The recoil ejection of Cu from the surface of surface obtained by adding 1.5 O atoms per nm² to bare Cu(111) (kick along the outward normal to the Cu atom, which has 9 Cu-Cu and 1 Cu-O bonds to the surface and lies 1.09 Å below the highest atom, 0.66 nm² cell at 0 K, one trajectory after a recoil of 6.243 eV) was studied in r2SCAN molecular dynamics, where its Cu height change z(13.57 fs) − z(0) equals 0.58 Å, its Cu height change z(24.73 fs) − z(0) equals 1.02 Å, its Cu height change z(38.92 fs) − z(0) equals 1.55 Å, its Cu height change z(54.69 fs) − z(0) equals 2.08 Å, its Cu height change z(69.46 fs) − z(0) equals 2.52 Å and its Cu height change z(90.45 fs) − z(0) equals 3.04 Å.